DFT results

r2SCAN meta-GGA run on TiPdSn(0001) surface (space group P6_3mc) finished: surface energy γ = 1.4 J/m²